Ni₄Cu₅ [I4/mmm] by r2SCAN → site moments (Ni) 0.46 μB
NaCaGdF6 [P3] by r2SCAN → electrons per atom (filled shells, Gd 5d) 1.0, band centre from the valence band top (filled shells, Gd 5d) -2.22 eV, electrons per atom (filled shells, Gd 4f) 7.0, band centre from the valence band top (filled shells, Gd 4f) -0.49 eV, electrons per atom (filled shells, F 2p) 5.7, band centre from the valence band top (filled shells, F 2p) -1.30 eV
V₂Pd₈As [Immm] by r2SCAN → states at the Fermi level 0.61 per eV per atom
ordered HgSe₀.₅S₀.₅ [P4̄m2] by r2SCAN+rVV10 → mean Bader basin volume (Hg) 26.2 Å³, mean Bader basin volume (Se) 30.2 Å³, mean Bader basin volume (S) 26.4 Å³
Tl3CmS3 [P21/m] by r2SCAN+rVV10 shifted to the HSE06 gap → refractive index at long wavelengths 2.78, electronic permittivity 7.75, refractive index at 589 nm 3.19, birefringence at long wavelengths 0.060, birefringence at 589 nm 0.147, onset of direct absorption at 1 per μm 2.24 eV
Rb₂ZnO₂ [P2₁/c] by r2SCAN → elastic constant (C44) 13.0 GPa, elastic constant (C55) 13.8 GPa, elastic constant (C66) 12.7 GPa, elastic constant (C15) -5.7 GPa, elastic constant (C25) -3.4 GPa, elastic constant (C35) -4.5 GPa
LaNi₄Si₄ [I4/m] by r2SCAN → nearest neighbours (Ni–Si) 2.27 Å, nearest neighbours (La–Ni) 2.95 Å
Ca16Mg3Sn13 [Amm2] by r2SCAN → volume 28.6 Å³/atom